Computed values

* W₄Mo [C2/m], (100)-oriented surface, 6.4 Å slab: PBEsol E_vac − EF 4.46 eV
* NbP [I41md], (110) surface, 4.7 Å film: revPBE E_vac − EF 4.56 eV
* monoclinic Nb₆C₅, (110)-oriented surface, 13.6 Å slab: PBE theoretical E_gap 0.00 eV [lab value: bulk Nb6C5 (phase not stated): band gap = 0 eV (a metal, no gap)]
* Si₂SeS₃ [C2]: PET-OMat-S (machine-learned potential) bulk modulus B0 22 GPa